DFT results

Si(100)-(2×1) with one Cl on each dimer atom and adsorbed HCOOH (adsorbed without dissociation, 0.85/nm²) was studied in ωB97M-V//r2SCAN+rVV10 (remark: not checked against measurements; at best metastable, as a reacted form is lower in r2SCAN+rVV10), where its adsorption energy, defined as E(adsorbate/surface) − E(surface) − E(free adsorbate) equals -0.22 eV.

Cl2 adsorbed on bare α-quartz SiO2(0001), closed by siloxane bridges (coverage 0.70 per nm², intact) was studied in r2SCAN+rVV10 (remark: not checked against measurements), where its adsorption energy, defined as E(adsorbate/surface) − E(surface) − E(free adsorbate) equals -0.20 eV.